HSE06 gives a neutral Nb vacancy (site 1 of 3) in Nb7Ta (I4/mmm) (in the tantalum-rich limit, using a cell of 32 atoms) (remark: doubtful: it includes the strain energy of another functional's geometry) a defect formation energy of 3.26 eV. r2SCAN gives the (100) surface of SrLa4Pt4 (I4/m) (19.1 Å film) a density of states within about 0.2 eV of the Fermi level of 0.625 states/eV per atom.